According to BEEF-vdW, the (110) surface of MgRuRhSi (space group F-43m) (12.6 Å film) has a WF of 4.54 eV.
According to DFT-r2SCAN, neutral Ag on the K site in K2AgVCl6 (space group P-3m1) (30-atom simulation cell) has a total spin moment m_s of the cell of 6 μ_B.